Computed values

| Crystal | Case | Theory | Remark | Core-level In 3d5/2 binding-energy shift (relative to the substrate's own line) [eV] | Initial-state part of the In 3d5/2 shift (relative to the substrate's own line) [eV] | Final-state (screening) part of the In 3d5/2 shift (relative to the substrate's own line) [eV] |
|---|---|---|---|---|---|---|
| amorphous InGaZnO$_4$ with 6.9 OH groups/nm² | surface In atom (bonded to 4 O, and to I of the adsorbate; 0.7 Å below the adsorbate-free surface's top heavy atom) beside reacted SiH2I2 (split into SiH2 (on O), I (on Zn) and I (on In)), surface concentration Γ = 0.86 nm⁻² | r2SCAN ΔSCF on r2SCAN+rVV10 geometries | its lab check passed, but had no case like this; one small patch, and a learned potential made the glass; the surface is metastable, as it has a lower form; other products may be lower | 0.75 | 0.65 | 0.10 |